crystal, symmetry, case, method, remark, result
HfPtS3Se, -, "P_Se in a sheet, 16.7% P", HSE06, doubtful, IP 6.69 eV
C4MoTa2W(11-20) slab, P3m1, 4.4 Å film, optB88-vdW, doubtful: it includes the strain energy of another functional's geometry, surface energy per unit area 3.37 J m-2
Al5SrZn2(010) slab, Immm, 14.6 Å film, HSE06, -, work function φ 4.00 eV
PtHg4Cu3, Pmmm, -, HSE06, doubtful: it includes the strain energy of another functional's geometry, heat of formation 0.01 eV per atom